| formula | symmetry | system | expt. | functional | remark | result |
|---|---|---|---|---|---|---|
| Pb3SnS4 | Amm2 | neutral Sn antisite on the S site (next to 5 Pb), cell size N_atoms = 24 | - | HSE06 hybrid DFT | - | theoretical largest gap near E_F 0.208 eV; theoretical E_LUMO − E_HOMO 0.000 eV; net spin magnetisation per cell 2 μ_B; maximum local spin moment 0.448 μ_B |
| Ti5RhSb2 | I4/mcm | (101) surface, 6.9 Å film | - | DFT (PBEsol) | - | surface formation energy 1.79 J m⁻² |
| CaTi2Ga4 | I4/mmm | - | - | SCAN+rVV10 | - | DOS near E_F (about ±0.4 eV) 0.720 states/eV per atom |
| Ba5Bi2OSe | P4/mmm | Se-site Br, 1 in every 4 substituted | - | r2SCAN meta-GGA | - | a 5.213 angstrom; unit cell dimension c 12.67 angstrom; ⟨d_NN⟩ (dopant site, 2-fold coordination) 3.304 angstrom; relative change in volume per atom 0.341 % |
| alpha-quartz GeO2 | - | Ge-site Rh, 16.7% Rh doping | undoped GeO2 (hexagonal, quartz type, P3121): band gap 6.6 eV | TASK | doubtful | theoretical largest gap near E_F 1.546 eV |
| ZrRh2 | Pnma | - | - | r2SCAN meta-GGA | - | theoretical E_gap 0.00 eV |
| Cr2TaNbC4(11-20) surface | R-3m | 6.1 Å thick film | - | r2SCAN+rVV10 | doubtful: it includes the strain energy of another functional's geometry | surface formation energy 3.60 J m⁻² |
| BiSb2GaTe6 | P1 | nanosheet, 2-layer slab | - | HSE06 hybrid DFT | - | theoretical E_gap 0.90 eV |
| AuCu4Mg2Zn2 | Imm2 | - | - | v2-sregTM | - | DOS near E_F (about ±0.4 eV) 0.287 states/eV per atom |
| PdGaO2 | P63/mmc | neutral Pd-site vacancy, cell size N_atoms = 32 | - | r2SCAN meta-GGA | - | DOS near E_F (about ±0.4 eV) 0.316 states/eV per atom |
| Cr5Ir | P4/mmm | (110) surface, 6.0 Å film | - | DFT (PBEsol) | doubtful | net magnetization 0.26 μ_B/atom |
| Cr2AlC | R3m | Cr-site vanadium (site 2 of 2), 1 in every 14 substituted | - | r2SCAN meta-GGA | - | substitution energy E_sub -1.01 eV |
| Sc2FePt | - | (110) film, about 11 Å thick, with Ru for the outermost Fe | - | DFT (PBEsol) | - | average nearest-neighbor distance 2.682 angstrom; thickness between the outermost atoms 9.101 angstrom; nearest-neighbor distance between a substituted site and the rest of the film 2.595 angstrom |
| Sc2Hf2Co3 | R-3m | Sc-site Nb, 1 in every 8 substituted | - | HSE06 hybrid DFT | doubtful: it includes the strain energy of another functional's geometry | substitution energy E_sub 0.95 eV |
| Mn2FeGe(110) surface | F-43m | 4.0 Å thick film | - | DFT (PBEsol) | - | DOS near E_F (about ±0.2 eV) 0.816 states/eV per atom; spin polarisation in the vicinity of the Fermi level -27.82 %; maximum local spin moment 3.704 μ_B |
| tetragonal WO3 | P4/ncc | W-site Mg, 1 in every 8 substituted | - | r2SCAN+rVV10 | doubtful: the cells may differ in a second way, such as a distortion that only some of them made, so their differences needn't come from the stated change | substitution energy E_sub 8.24 eV |
| Ba2Rh | P-3m1 | neutral H in an interstitial position, cell size N_atoms = 27 | - | r2SCAN meta-GGA | - | DOS near E_F (about ±0.4 eV) 0.605 states/eV per atom |
| RbNa2AuO2(100) surface | Pnnm | 11.2 Å thick film | - | HSE06 hybrid DFT | - | theoretical E_gap 2.32 eV |
| RhPtAl2 | P4/mmm | - | - | r2SCAN meta-GGA | - | average volume per atom 13.8 Å^3/atom |
| FeSO4(100) surface | Pmn21 | 11.9 Å thick film | - | HSE06 hybrid DFT | not the ground state | average nearest-neighbor distance 1.563 angstrom; z_max − z_min of the slab's atomic positions 11.22 angstrom; separation of the closest pair of atoms 1.446 angstrom |
| ordered Ge0.5Si0.5O2 | P-421m | neutral Ge-site vacancy, cell size N_atoms = 24 | - | DFT-LDA | doubtful: the moment doesn't fit the electron count, so bands are partly filled on this k-mesh | net spin magnetisation per cell 3.615 μ_B; maximum local spin moment 0.515 μ_B |
| cubic CuCr2O4 | - | neutral Cr antisite on the Cu site, 28-atom supercell, elemental reference states | - | DFT (PBEsol) | - | E_form -1.14 eV |
| Ti3AsSe3 | P63/m | - | - | r2SCAN+rVV10 | - | DOS near E_F (about ±0.4 eV) 0.653 states/eV per atom |
| TiTa2Nb5C4 | P3m1 | W substituting for Ti, 1 in 4 | - | r2SCAN meta-GGA | - | DOS near E_F (about ±0.4 eV) 0.411 states/eV per atom |
| Sr4AgAu3Bi4 | P-43m | - | - | HSE06 hybrid DFT | - | transverse wave speed c_T in a polycrystalline solid 1.469 km s⁻¹; Debye characteristic temperature from elastic data 157.1 K |
| Zn6S5Se(100) surface | C2 | 5.7 Å thick film | - | HSE12 | - | IP 6.73 eV |
| V6MoFe | P4/mmm | neutral Fe antisite on the vanadium site (site 2 of 3), 32-atom supercell, elemental reference states | - | r2SCAN meta-GGA | - | E_form -0.08 eV |
| YTa3N6 | P21/m | - | - | HSE06 hybrid DFT | - | formation energy -1.25 eV/atom |
| ZrSn3S7Te | P3m1 | neutral S-site vacancy (site 3 of 7), cell size N_atoms = 36 | - | DFT-LDA | - | DOS near E_F (about ±0.4 eV) 0.194 states/eV per atom |
| Zr3ScFeCo3 | C2/c | - | - | DFT (PBEsol) | doubtful: it relaxed to a cell whose proportions differ from the given one's by over 8% | net magnetization 0.25 μ_B/atom |
| W8Mo | I4/mmm | - | - | HSE06 hybrid DFT | - | DOS near E_F (about ±0.2 eV) 0.319 states/eV per atom |
| Ga4NP3 | Cm | - | - | HSE06 hybrid DFT | - | theoretical largest gap near E_F 1.392 eV; theoretical E_LUMO − E_HOMO 1.392 eV |